Computed values

Calculations on an O atom (bonded to 2 In and 2 Zn; 3.86 Å from the defect) at interstitial H (charge +1; as a hydroxyl; nearest metals Zn at 2.3 Å, Ga at 2.4 Å, Zn at 2.4 Å, In at 2.6 Å and Zn at 2.7 Å) in a-InGaZnO4 cooled at a rate of 3 × 10¹² K/s with DFT-r2SCAN (remark: not checked against measurements; a learned potential made the glass; without the cell's charged background, about 0.2 eV higher per unit of positive charge; with the core hole its sign may differ) yield an initial-state oxygen 1s core-electron binding energy minus its mean value in the film without defects of -0.25 eV and an initial-state ΔBE(O 1s) vs. the same atom without the defect of 0.01 eV.